Simulation summary

Bi2CaSe4 [R-3m, rhombohedral], electrons in the conduction band by r²SCAN with spin–orbit coupling (remark: The undoped crystal's own electrons and holes change the coefficient by 10 μV/K or more up to 10¹⁸ per cm³ at 600 K and up to 10¹⁹ at 900 K, and the second set's often at heavier doping and lower temperature too. Those values hang on the gap, and on giving electrons and holes the same relaxation time. r2SCAN usually makes a gap too narrow. HSE06 gives these bands a gap of 0.58 eV) -> Seebeck coefficient at 900 K (doping 1e+18 per cm³) -175 μV/K, Seebeck coefficient at 900 K (doping 1e+19 per cm³) -255 μV/K, Seebeck coefficient at 900 K (doping 1e+20 per cm³) -133 μV/K
GaZnAgS3 [Cm, monoclinic] by r2SCAN -> calculated least direct gap 1.32 eV
Ti2Zn3O7 [Cmc21, orthorhombic] by r2SCAN -> mean phonon frequency (Zn) 165 cm-1, mean phonon frequency (Ti) 290 cm-1, mean phonon frequency (O) 428 cm-1
CoZnTeO6 [P-31c, trigonal], 600 K by r²SCAN+U -> lattice thermal conductivity within one 100 nm grain (a) 3.0 W/(m K), lattice thermal conductivity within one 100 nm grain (b) 3.0 W/(m K), lattice thermal conductivity within one 100 nm grain (c) 1.9 W/(m K)
Ta3N5 [Cmcm] by r2SCAN -> mean linear thermal expansion (100 K) 1.9 ppm/K, mean linear thermal expansion (200 K) 3.2 ppm/K, mean linear thermal expansion (300 K) 4.1 ppm/K, mean linear thermal expansion (400 K) 4.6 ppm/K, mean linear thermal expansion (500 K) 4.9 ppm/K, mean linear thermal expansion (700 K) 5.3 ppm/K
wurtz-stannite SnCdLi2S4, 300 K by r2SCAN -> frequency below which heat is carried in 100 nm grains (50%) 47 cm-1, frequency below which heat is carried in 100 nm grains (90%) 130 cm-1
Cd3MgTe4 [P-43m, cubic] by r²SCAN+rVV10 -> mean linear thermal expansion (100 K) 1.9 ppm/K, mean linear thermal expansion (200 K) 4.2 ppm/K, mean linear thermal expansion (300 K) 4.8 ppm/K, mean linear thermal expansion (400 K) 5.0 ppm/K, mean linear thermal expansion (500 K) 5.1 ppm/K, mean linear thermal expansion (700 K) 5.2 ppm/K
beta-LaSc3(BO3)4 [R32], at 300 K by r2SCAN -> frequency below which heat is carried in 100 nm grains (50%) 105 cm-1, frequency below which heat is carried in 100 nm grains (90%) 289 cm-1